- ZnMoS4 in I-4: AFQMC on cohesion (with the RPA's size correction) AFQMC atomization energy per atom 3.75 eV atom⁻¹, proportion of the cohesion energy arising from correlation effects 66 %
- Cu2ZrGeO6 in P-1: the learned potential PET-MAD, at its own relaxed structure and not DFT's MLIP-relaxed volume 11.47 Å3/atom, ML-potential energy of formation for structures optimised with the same potential -1.848 eV atom⁻¹, MLIP energy above competing phases (MLIP-relaxed structures) 122 meV/atom